r2SCAN meta-GGA predicts that fcc Cu Σ3(112)[1$\bar{1}$0] symmetrical tilt grain boundary with C solute (solute coverage of one atom per 0.63 nm²) (remark: not checked against measurements) has a free-surface segregation energy from an interstitial site in bulk Cu (negative if bound) (solute at its most stable site on either fracture surface) of -0.76 eV.
DD-r²SCAN gives a substitutional Os impurity (OsC) in cubic diamond (C) (μ$_{tot}$(q = +1) = 1 μB, μ$_{tot}$(q = 0) = 0 μB) a transition level above valence band (+1/0) of 0.54 eV and a transition level below conduction band (+1/0) of 5.05 eV.